Simulation summary

post-reactive complex for TiBr4 + AlH3 → TiHBr3 + AlH2Br (ligand exchange, gas phase), singlet state by ωB97X-D3(BJ) → Mayer bond order of the additional Br–Al bond between the two reactants 0.70, sum of Hirshfeld atomic charges Σq over the fragment from reactant 1 -0.07 e